First-principles data

We ran transition-state theory on HSE06-D3(BJ)//r2SCAN+rVV10 with a CCSD(T) cluster correction on the etch step (*O)2SiF2 + ClF3(g) → (*O)SiF3 + *OClF2 (ClF3 breaking the Si-O back bond) on non-crystalline SiO2 bearing 4.1 fluorine atoms per nm² (Si center, neighbors before reaction F (1.56 Å), F (1.58 Å), O (1.60 Å) and O (1.61 Å), scission of the 1.61 Å bond, 1.45 nm² cell) (remark: r2SCAN+rVV10 missed its lab check on barriers; a lower path may exist; one patch of a glass that a learned potential made; one site of one small amorphous model; the surface is metastable, as it has a lower form) and found that its log10(r/s⁻¹) for barrier crossing per vacant site from the gas at 1 Torr and 25 °C is -12.3, its log10(r/s⁻¹) for barrier crossing per vacant site from the gas at 1 Torr and 250 °C is -6.8, its log10(r/s⁻¹) for barrier crossing per vacant site from the gas at 1 Torr and 600 °C is -3.7, its log10 k (k in s⁻¹, reaction from the adsorbed state, 25 °C) is -6.4, its log10 k (k in s⁻¹, reaction from the adsorbed state, 250 °C) is 1.4 and its log10 k (k in s⁻¹, reaction from the adsorbed state, 600 °C) is 5.5.